Simulation summary

Crystal, Space group, measured, Functional, Remark, Result
TaNiSi, F-43m, -, DFT-PBEsol, -, softest optical mode frequency at q = 0 (negative if unstable) 239.0 cm⁻¹; electron mean free path (EMFP) at room temperature 1.721 nm
Sn2SiGe3, P3m1, -, optB88-vdW, without LO-TO splitting, top zone-centre optical mode 320 cm⁻¹
InNbF6, Fm-3m, -, DFT-r2SCAN, doubtful, electron effective mass 7.47 mₑ
Sc3In2AlN6, Amm2, -, DFT-PBEsol, -, atomic volume 11.3 Å^3/atom
MgCu3, I4/mmm, -, DFT-r2SCAN, -, D_calc 6.905 g/cm^3; average nearest-neighbour interatomic distance 2.628 Å; a 3.744 Å; c-axis lattice parameter 7.376 Å; average nearest-neighbor distance at the 12-coordinate Cu site 2.634 Å
AlInTe2, I222, -, LAK, doubtful: the gap is so narrow that the bands may be crossed or inverted, calculated E_gap 0.09 eV
ZrTiVO, Immm, -, PET-OMat-S (machine-learned potential), -, transverse acoustic velocity v_T in polycrystalline form 2.624 km/s; Θ_D (elastic) 357.2 K
AlB2-type TaB2, P6/mmm, "resistivity = 14 μΩ cm (298 K, probably sintered sample)", DFT-PBEsol, doubtful: two programs disagree under PBEsol, electrical resistivity at 300 K 9.5 μΩ-cm